Calculated properties

* gaseous i-C3F7, name: heptafluoroisopropyl radical: binary-encounter-Bethe (BEB) theory on Hartree-Fock orbitals with an ωB97M-V threshold (remark: not checked against measurements) total EI cross section (100 eV) 10.0 Å², total EI cross section (200 eV) 9.67 Å², total EI cross section (500 eV) 6.61 Å², total EI cross section (1000 eV) 4.27 Å²
* an adlayer of C6H6 on Si-terminated tetragonal WSi2(112), 1.66 nm² cell: rev-vdW-DF2 work function Φ at 2.4 nm⁻² 4.22 eV, q_Bader per adsorbate (average, 2.4 nm⁻²) -1.03 e
* Mo3Al in #223, off-center N on the Al site: RPBE (remark: not checked against measurements) formation energy above that of the most favorable N site, at the Mo-rich extreme where the formation energy of a native defect falls to zero 0.64 eV, formation energy above that of the most favorable N site, at the Al-rich extreme where the formation energy of a native defect falls to zero 2.53 eV, E_f − E_f,min for N sites at mid-range chemical potentials 1.58 eV
* gaseous SiMe(SH), name: methyl(sulfanyl)silicon: ωB97M-V without VV10//ωB97X-D3(BJ) (remark: not checked against measurements) static isotropic electronic polarizability α_iso 10.2 Å^3
* HBr on amorphous Al2O3 with 7.2 OH/nm², coverage 0.90 per nm², reacted: split into Br (unbound) and H (on O), 1 Br-H bond opened: r2SCAN+rVV10 (remark: not checked against measurements; one small patch, and a learned potential made the glass; the surface is metastable, as it has a lower form; other products may be lower) reactive adsorption energy from the gas (negative if exothermic) -1.45 eV
* aqueous conversion of [Ag(H2O)5]⁺ (trigonal bipyramidal, singlet) to [Ag(H2O)2]⁺ (linear, singlet), balanced with H2O(l): PBE0-D3(BJ)/SMD//B3LYP-D4 with no outer waters (remark: not checked against measurements; a structure keeps a stray imaginary mode) ΔG° at 25 °C -7.4 kJ mol⁻¹
* hydroxylated bixbyite Y2O3(111), with 3.1 bridging OH per nm², surface Y atom (bonded to 6 O, and to Cl of the adsorbate; 1.6 Å below the adsorbate-free surface's top heavy atom) beside the adsorbed product of the step O-H* + HfCl4 → O-HfCl3* + HCl, coverage 0.52 per nm²: HSE06 ΔSCF on r2SCAN+rVV10 geometries (remark: its lab check passed, but had no case like this; the product may have lower forms; less sure for a transition metal in a compound) XPS chemical shift of Y 3d5/2 from the substrate component 0.24 eV
* 4H-SiC in P63mc, interstitial Fe, net spin 3 μB at charge +1 and 2 μB at charge 0, in a metastable form at charge +1: HSE06 generalised configuration coordinate offset ΔQ between the +1 and 0 charge states 0.89 amu^½ Å, largest atomic displacement between the +1 and 0 charge states 0.07 angstrom
* reaction AlCpI2* → AlI2* + (Cp)* on Al-terminated Al3Ta(110): harmonic transition-state theory on RPBE//rev-vdW-DF2 log10 of the forward rate coefficient in s⁻¹ at 200 °C 8.2, log10 of the forward rate coefficient in s⁻¹ at 300 °C 8.9, log10 of the forward rate coefficient in s⁻¹ at 400 °C 9.5, common logarithm of the rate constant of the back reaction in s⁻¹ per site, at 300 °C and unit coverages 8.6, log₁₀ of the surface reaction probability per collision from the gas phase at 300 °C -0.1
* F atom transfer from adsorbed SiH2F to the Si-terminated (112) surface of tetragonal MoSi2, leaving SiH2*: harmonic transition-state theory on RPBE//rev-vdW-DF2 log10 of the forward rate coefficient in s⁻¹ at 200 °C 2.4, log10 of the forward rate coefficient in s⁻¹ at 300 °C 4.1, log10 of the forward rate coefficient in s⁻¹ at 400 °C 5.3, common logarithm of the rate constant of the back reaction in s⁻¹ per site, at 300 °C and unit coverages 1.8
* gas-phase oxidative addition CoCp(CO) + CH3CH2I → Co(C2H5)CpI(CO): ωB97X-D3(BJ) q_Hirshfeld(Co) in the product 0.07 e
* rutile tin(IV) oxide, Ti replacing Sn: r2SCAN with HSE06 band edges + a polaron self-interaction correction (remark: less sure for a partly filled d or f shell; the host's gap may be too narrow; this method missed its lab check) (+/0) donor level above the valence band 0.35 eV, (+/0) donor level below the conduction band 2.50 eV
* the aqueous cleavage of the Si-N bond of Si(OH)3-NHSiH3 (a cluster model of silicon nitride) by NH3, 3 further explicit waters, etchant at 1 mol/L, associative path: ωB97M-V/SMD//B3LYP-D4 (remark: this method missed its lab check) ΔE_elec of the reactant complex vs. separated reactants -50.2 kJ mol⁻¹, electronic energy ΔE of transition state 1 (hydrogen transfer and Si–O bond formation) referenced to the free reactants -8.7 kJ mol⁻¹, first-intermediate (adduct) electronic energy relative to the free reactants -31.6 kJ mol⁻¹, Eel(TS2, H transfer) − Eel(separated reactants) -8.9 kJ mol⁻¹, Eel(INT2, adduct) − Eel(separated reactants) -42.5 kJ mol⁻¹, third-transition-state electronic energy ΔE measured from the isolated reactants (Si–N bond making) 4.5 kJ mol⁻¹
* gas-phase reaction MoOF3 + NH3 → MoOF2(NH2) + HF: r2SCAN-D4//PBE0-D3(BJ) (remark: not checked against measurements) enthalpy of reaction at 298 K 29.7 kJ mol⁻¹
* bare Ru(0001), reaction Ti(NMe2)4 → C8H23N4Ti* + H* (by C-H scission; Ti(NMe2)4 = tetrakis(dimethylamido)titanium) at a full inhibitor layer of butanethiol (bound by BuSH → C4H9S* + ½ H2; 5.7 per nm²), 1.57 nm² cell, gas at 10 Pa: transition-state theory on r2SCAN+rVV10 (remark: not checked against measurements; a surface atom is drawn up, over an unknown barrier; from a constrained structure, not a true saddle; the final products' energy is unknown; with estimated vibrations) log10 of the net rate per site in s⁻¹ at 150 °C, ignoring competing reactions -60.0, log10 of the net rate per site in s⁻¹ at 250 °C, ignoring competing reactions -49.8, log10 of the net rate per site in s⁻¹ at 350 °C, ignoring competing reactions -42.9
* TS2 for cleavage of the Si–N bond of Si(NH2)2F–NHSiH3 (silicon nitride cluster model) by aqueous HCl, 3 further explicit waters, etchant at 1 mol/L, its parts already together, associative path; at this point: H transfer: ωB97M-V/SMD//B3LYP-D4 Wiberg index of the scissile Si–N bond to the leaving group 0.81, q_IAO(central Si) 1.82 e, charge of the departing N atom in the intrinsic atomic orbital basis -1.18 e
* rearranged clean β-Ga2O3(010) + 10.2 adsorbed HBr per nm², surface area of 1.37 nm² per cell: r2SCAN+rVV10 (remark: a rebuilt layer, which a real surface needn't reach) total number of ruptured back bonds in the cell 14
* B33 titanium nickelide, after r2SCAN structural relaxation, unit cell with a < c < b: HSE06 + Boltzmann transport with a constant mean free path (remark: the same calculation in r2SCAN missed its lab check) ordinary low-field Hall coefficient RH for B ∥ a at 295 K (negative for electrons) -5.66 ×10⁻¹⁰ m³/C, ordinary RH (B ∥ b, B → 0, 295 K) 1.49 ×10⁻¹⁰ m³/C, low-field ordinary Hall coefficient RH at 295 K for B ∥ c -5.16 ×10⁻¹⁰ m³/C, low-field ordinary Hall constant at 295 K, averaged over field directions (positive if hole-like) -3.11 ×10⁻¹⁰ m³/C
* amorphous SiO2 bearing 4.1 OH groups per square nanometer, N atom (in a molecule with no bond to the surface; bonded to 3 H; accepting an H bond from O, donating an H bond to O) of intact adsorbed NH3, θ = 0.69 nm⁻²: PBEsol ΔSCF on r2SCAN+rVV10 geometries (remark: its lab check passed, but had no case like this; one small patch, and a learned potential made the glass; the surface is metastable, as it has a lower form) BE(N 1s) relative to E_vac of the surface prior to adsorption (single-line experimental calibration) 405.59 eV
* biaxially strained (−1.5%) clean Si(001)-(2×1), reaction Sn (adatom) + Si (top layer) → Sn (top layer) + Si (adatom) (an adatom's exchange into the top layer), A = 2.29 nm² per surface cell: transition-state theory on HSE06-D3(BJ)//r2SCAN+rVV10 (remark: not checked against measurements; a bare dimer is flat rather than buckled in some state; a spin crossing wasn't calculated) log₁₀ of the first-order rate constant for crossing the barrier from an intermediate, in s⁻¹, at 400 °C 2.4, log₁₀ of the first-order rate constant for crossing the barrier from an intermediate, in s⁻¹, at 600 °C 4.8, log₁₀ of the first-order rate constant for crossing the barrier from an intermediate, in s⁻¹, at 800 °C 6.4, log₁₀ of the first-order rate constant for crossing the barrier from an intermediate, in s⁻¹, at 1000 °C 7.4
* Pd2Be in #139: r2SCAN + Boltzmann transport (remark: this method missed its lab check) λa at 295 K, electron mean free path from (ρλ)_a/ρph,a 29.7 nm, c-axis electron mean free path at 295 K, ρλ/ρph 21.0 nm, current-weighted electron mean free path along the a axis at 295 K 32.5 nm, c-axis electron mean free path at 295 K (current-weighted average) 22.6 nm
* InP in F-43m, in biaxial tension in (111), equal strains in the plane, free along its normal: r2SCAN (remark: on a k-mesh that may miss the band edges) calculated bandgap under a biaxial strain of 0% 1.02 eV, calculated bandgap under a biaxial strain of 0.8% 0.90 eV, calculated bandgap under a biaxial strain of 2% 0.72 eV, calculated bandgap under a biaxial strain of 4% 0.48 eV, calculated bandgap under a biaxial strain of 6% 0.35 eV, calculated bandgap under a biaxial strain of 8% 0.31 eV
* gaseous Ti(SH)2, name: bis(sulfanyl)titanium: CCSD(T)//ωB97X-D3(BJ) (remark: not checked against measurements; a ground state's spin is unsure; not a one-electron transition, so may not be a spectrum's first strong band) VDE of the anion 1.46 eV
* clean (0001) surface of hexagonal La2O3, surface O atom (bonded to 2 La, and to Hf of the adsorbate; 0.9 Å above the adsorbate-free surface's top heavy atom) beside the adsorbed product of the step HfCl4 → HfCl3* + Cl*, θ = 0.83 nm⁻²: HSE06 ΔSCF on r2SCAN+rVV10 geometries (remark: its lab check passed, but had no case like this; the substrate's O line converged slowly; the product may have lower forms; a little less sure, as it converged slowly) XPS chemical shift of O 1s from the substrate component 1.29 eV
* rhombohedral LaAlO3 in R-3c, vacancy of Al next to a vacancy of O, in its lowest form at each charge: DD-r2SCAN (remark: not checked against measurements) (2-/3-) triple acceptor level above the valence band 5.28 eV
* amorphous InGaZnO4 of low density (5.24 g/cm³), O atom (bonded to 2 In and 1 Ga; 3.17 Å from the defect) at interstitial H (charge -1; as a hydroxyl; nearest metals Zn at 2.5 Å, In at 2.5 Å, In at 2.6 Å, Zn at 2.6 Å and In at 3.6 Å): r2SCAN (remark: such values missed their lab check; a learned potential made the glass; metals trap two of the electrons, and in HSE06 such forms are almost never as stable as charge +1; includes a lasting rearrangement of the glass) ¹⁷O quadrupolar coupling constant C_Q 4.79 MHz, EFG asymmetry parameter η 0.45
* gas-phase reaction CH3C(O)OH + Si(O)(OSiH3)2 → Si(OH)(OSiH3)2(OC(O)(CH3)), second reactant: a molecular model of a silanone, which is an Si=O; surface modeled: silica: ωB97X-D3(BJ) first reactant's reacting H–O bond length 0.97 angstrom, Mayer bond order in reactant 1 of the H–O bond involved in the reaction 0.95
* a single Mo adatom on Pt(100): transition-state theory on PBEsol with r2SCAN+rVV10's prefactor (remark: the same calculation in r2SCAN+rVV10 missed its lab check on barriers; the adatom is metastable, as it's lower once it enters or rearranges the surface; the prefactor is assumed, and may be tenfold off) single-path rate of place exchange between adatom and surface atom at 25 °C 1.2e+11 s⁻¹, single-path rate of place exchange between adatom and surface atom at 100 °C 2.5e+11 s⁻¹
* amorphous Ta2O5, reaction Ta-O + H2 → Ta-H + H-O of one molecule with one Ta-O bond, at one 2.05 Å bond picked as typical, with the attacked Ta bonded to 6 O, and the leaving O to 3 Ta at angles of 108° and 124° to the bond: r2SCAN+rVV10 (remark: a learned potential made the glass; reducing the cations instead may be far more favourable; rough, as the saddle's unstable mode wasn't resolved; the attacked bond doesn't fully break; a higher saddle may lie on the way) ΔZPE‡ relative to the separated gas molecule and glass host 0.16 eV
* bare Ir(111), Cl atom (bonded to Mo) of intact adsorbed MoOCl4, coverage 0.98 per nm²: r2SCAN ΔSCF on r2SCAN+rVV10 geometries (remark: its lab check passed, but had no case like this; partly dissociated, with a bond stretched by over 18%; at best metastable, as a reacted form is lower; a charge-transfer final state, so the main line may lie higher) BE(Cl 2p3/2) relative to the Fermi edge with single-line experimental calibration 197.61 eV
* pristine (110) facet of Ta, ordered monolayer of the phosphonic acid C18H39O3P (R-PO(OH)2 → RPO3H* + ½ H2, R = octadecyl), 5.21 × 10¹⁴ molecules/cm², 2 per cell: rev-vdW-DF2 number of gauche defects in the tails 0 per cell, average number of bonds between adsorbate and surface, Nb 3.5 per molecule, avg. bond length, adsorbate O to substrate Ta 2.34 angstrom
* 3-layer stack of InSe in AbbA CaaC AbbA stacking, site order bottom to top, uppercase = anion, E_ext = D/ε0 along +z (up), fixed ions: r2SCAN+rVV10 (remark: not checked against measurements) αzz/ε_0 (out-of-plane electronic polarizability per area, from the slope of potential step vs. field) 21.62 angstrom